DFT results

V6CoGa in Pm-3, no. 200, (111) facet, 3 V termination above Co by r²SCAN → vacuum work function 3.62 eV